At the r²SCAN level, Hf₃Ge₂B₄ (P3̄m1) shows a bulk elastic modulus of 171 GPa.
According to r²SCAN, Sc4Ti2Cu8Be12Zn3 (I4/mmm) has a bulk elastic modulus of 122 GPa.
According to r2SCAN+U, CoAl₃O₆ (R3̄c) has a bulk elastic modulus of 259 GPa.
According to PBEsol, WMo (Cmme) has a bulk elastic modulus of 302 GPa.
According to r²SCAN, Rb2Ti2O5 (P-43m) has a bulk elastic modulus of 29 GPa.
At the r²SCAN level, TiMnAl (P4₁22) shows a bulk elastic modulus of 97 GPa.
At the r2SCAN+rVV10 level, BaAc₅Sb₂Te₃S (P4/mmm) shows a bulk elastic modulus of 55 GPa.
At the r2SCAN+rVV10 level, BiV₄O₈(AsO₄)₃ (P4̄) shows a bulk elastic modulus of 51 GPa.
According to r²SCAN, Li3VO4 (I-42m) has a bulk elastic modulus of 71 GPa.
According to r2SCAN+rVV10, CsSc₂O₂N (P3̄m1) has a bulk elastic modulus of 132 GPa.
At the r2SCAN+U level, Mo₂O₃ (molybdenum sesquioxide) (Pbca) shows a bulk elastic modulus of 204 GPa.
At the r2SCAN+rVV10 level, Nb₂PdSe₆ (C2/m) shows a bulk elastic modulus of 41 GPa.
According to r²SCAN, RaPd2Sn (Pmmn) has a bulk elastic modulus of 52 GPa.
According to r2SCAN+U, LiBeVO₄ (I4̄) has a bulk elastic modulus of 63 GPa.
At the r²SCAN level, Y₈HfN₁₁ (P4mm) shows a bulk elastic modulus of 144 GPa.
At the r²SCAN level, SmScAl (I4/mmm) shows a bulk elastic modulus of 53 GPa.
At the r²SCAN level, LuV₆S₈ (P2/m) shows a bulk elastic modulus of 81 GPa.
According to r²SCAN, Dy11Y5O24 (P1) has a bulk elastic modulus of 154 GPa.
At the r2SCAN+U level, Sr7Cu16SnO24 (Pmm2) shows a bulk elastic modulus of 96 GPa.
At the r²SCAN level, HfW7N12 (P-31m) shows a bulk elastic modulus of 264 GPa.
According to r²SCAN, Nd₂Se₃ (neodymium sesquiselenide) (Pnma) has a bulk elastic modulus of 67 GPa.
At the r²SCAN level, Co5Ga (C2/m) shows a bulk elastic modulus of 189 GPa.
At the r2SCAN+rVV10 level, MgRu3Os3Al2Si7 (P-1) shows a bulk elastic modulus of 209 GPa.
At the r2SCAN+rVV10 level, LiThSnP3 (P-3m1) shows a bulk elastic modulus of 50 GPa.